Calculated properties

rev-vdW-DF2 predicts that CH3 on the Al-terminated (110) surface of Al3Ta precovered with 7.2 Br/nm² (in-plane cell area 1.4 nm²) (remark: the surface itself rearranges; the layer rearranges into a lower form than its reference; may include a further rebuilding of the surface) has a shortest bond from adsorbate C to surface Al of 1.97 Å and a C-H bond length within the adsorbate of 1.10 Å.
rev-vdW-DF2 predicts that C2 adsorbed on (110)-oriented, Al/Co-terminated CoAl after prior adsorption of 6.6 AlCl per nm² (in-plane cell area 0.91 nm²) has a shortest bond from adsorbate C to surface Al of 1.96 Å, a shortest bond from adsorbate C to surface Co of 2.09 Å and a C-C bond length within the adsorbate of 1.32 Å.
rev-vdW-DF2 gives iPr-amd adsorbed on Al/Cu-terminated θ-CuAl2(101) (iPr-amd: N,N'-diisopropylacetamidinate) a shortest bond from adsorbate C to surface Al of 2.44 Å, a shortest bond from adsorbate N to surface Al of 1.98 Å, a shortest bond from adsorbate N to surface Cu of 2.24 Å, a longest C-C bond length within the adsorbate of 1.53 Å and a longest C-N bond length within the adsorbate of 1.48 Å.
rev-vdW-DF2 gives CH2CHCHC adsorbate on Ni2Al3(10-11), Al-terminated a shortest bond from adsorbate C to surface Al of 2.01 Å, a longest C-C bond length within the adsorbate of 1.50 Å and a longest C-H bond length within the adsorbate of 1.11 Å.